Computed values

| Crystal | Symmetry | Case | Method | Mean atomic volume [A^3/atom] |
|---|---|---|---|---|
| Hg3ZnSTe3 | R3m | - | PBEsol | 30.3 |
| C4H6N2Te2Ge | Pmmn | P = 1 GPa | rVV10 | 14.7 |
| TiMnSe8 | P422 | - | PBEsol | 20.5 |
| Ca2OsBiO6 | R-3 | - | PBEsol | 13.7 |